## freestanding Hf0.5Zr0.5O2 membrane with (001) faces and 6 cation layers, derived from the tetragonal P42/nmc polymorph, indexed on a 3.6 × 3.6 × 5.2 Å cell, Hf and Zr in alternate planes, in-plane lattice relaxed, with areas as cut, bare
r2SCAN+rVV10 results
remark: not checked against measurements; the film left that phase as it relaxed, and what it became depends on the search
average bond length of 2-fold coordinated surface O: 1.98 Å
average Bader charge on surface O atoms bonded to 2 cations: -1.24 e
average bond length of 4-fold coordinated surface O: 2.21 Å
average Bader charge on surface O atoms bonded to 4 cations: -1.37 e